DFT results

Crystal, Symmetry, System, Functional, Result
AgCu₃O₂, R-3m, -, DFT-PBE, hole conductivity effective mass (directional harmonic mean) 0.607 mₑ
Cs₂LiBiBr₆, Fm-3m, -0.5% uniaxial strain along [111], DFT-PBEsol, hole conductivity effective mass (directional harmonic mean) 1.422 mₑ; ΔE vs. the undeformed cell 0.079 meV/atom; uniaxial stress (tension positive) -0.124 GPa
TiHfO4, Cmmm, -, DFT-PBE, hole conductivity effective mass (directional harmonic mean) 2.140 mₑ
Hf₂ZrSnS₈, I-42m, -, DFT-r2SCAN, hole conductivity effective mass (directional harmonic mean) 0.660 mₑ